Calculated properties

Q: What does r²SCAN give for tetragonal Ba2Pt3CuSi4 [P-4m2]?
A: The worst-axis ρ_0λ is 33.0 ×10⁻¹⁶ Ω m².

Q: What does r2SCAN+U give for Cs2Mn(SeO4)2·6H2O [P21/c]?
A: The Pugh's ratio B/G is 2.93, the P-wave velocity V_P is 3.35 km/s, the shear-wave speed c_s is 1.62 km/s, the Debye velocity is 1.82 km/s, the Debye temperature is 233 K and the minimum phonon thermal conductivity is 0.68 W m⁻¹ K⁻¹.

Task: estimate the r²SCAN result for monoclinic Rb5Rh2O6 [C2/c].
Answer: average QTAIM charge of Rb 0.83 e, average QTAIM charge of Rh 1.16 e and average QTAIM charge of O -1.08 e

Task: estimate the r2SCAN+U result for triclinic Cs2Li2FeO4 [P-1].
Answer: separation of the two highest valence bands in the VBM spin channel 0.00 eV

Q: What does r²SCAN give for Sr2Al2Si [C2/m]?
A: The wavelength of the reflectance dip is 440 nm and the R at the reflectance dip is 40 %.

Q: What does r2SCAN+rVV10 give for tetragonal RbPuSe4 [P4/nbm]?
A: The cell volume per atom is 28.5 Å³ per atom.

Q: What does r²SCAN give for rhombohedral Tl4PbCdO8 [R3m]?
A: The average QTAIM charge of Tl is 1.40 e, the average QTAIM charge of Pb is 1.97 e, the average QTAIM charge of Cd is 1.26 e and the average QTAIM charge of O is -1.11 e.

Q: What does r2SCAN+rVV10 give for monoclinic CuSbS2 [C2/c]?
A: The 3d-projected electron count per Cu site in the occupied bands is 9.7, the occupied Cu 3d band center relative to the valence band maximum is -1.83 eV, the 5s-projected electron count per Sb site in the occupied bands is 1.8, the occupied Sb 5s band center relative to the valence band maximum is -8.56 eV, the 5p-projected electron count per Sb site in the occupied bands is 2.4 and the 3p-projected electron count per S site in the occupied bands is 4.6.

Q: What does r²SCAN give for Ta2VMn3 [P4/mmm]?
A: The cell volume per atom is 13.3 Å³ per atom.

Q: What does r²SCAN give for tetragonal WPt6Ag [P4/mmm]?
A: The absorption cross section per particle volume (C_abs/V) for a small sphere immersed in water, 400 to 700 nm is 8.1 μm²/μm³ and the absorption cross section per particle volume (C_abs/V) for a small sphere immersed in water, 700 to 1350 nm is 2.5 μm²/μm³.

Task: estimate the r²SCAN result for tetragonal MgZr2Ni2 [P4/mbm].
Answer: C11 165 GPa, C12 99.0 GPa, C13 88.4 GPa, C33 176 GPa, C44 51.0 GPa and C66 70.4 GPa

Task: estimate the r2SCAN+rVV10 result for Ba2HfSeS3 [Immm].
Answer: ΔE_hull 79 meV/atom, cohesive energy per atom 5.46 eV atom⁻¹, ρ 5.25 g cm⁻³ and formation energy per atom including spin-orbit coupling -2.160 eV atom⁻¹